Calculated properties

When ZnIr₂S₄ (space group Fd3̄m, no. 227) (elements: metals) is calculated with r2SCAN, the formation energy E_f of the most favorable swap defect between two different elements is 2.11 eV. We ran r2SCAN on AcAl4 (space group P-6m2) and found that its formation energy E_f of the most favorable swap defect between two different elements is 4.35 eV. When MnAl (space group Pmma, no. 51) is calculated with r2SCAN, the formation energy E_f of the most favorable swap defect between two different elements is 0.88 eV. We ran r2SCAN on CoAl₂ (space group Fm3̄m, no. 225) (elements: metals) and found that its formation energy E_f of the most favorable swap defect between two different elements is 1.81 eV.